When MgHg3S2Te2 in R3m is calculated with PET-MAD-S 1.6 (machine-learned potential), the arithmetic mean of the Voigt and Reuss shear moduli is 8.89 GPa, the Young's modulus (Voigt–Reuss–Hill average) is 24.94 GPa, the elastic tensor component C11 is 64.92 GPa, the elastic tensor component C12 is 32.03 GPa, the elastic tensor component C13 is 29.37 GPa and the elastic tensor component C33 is 71.51 GPa.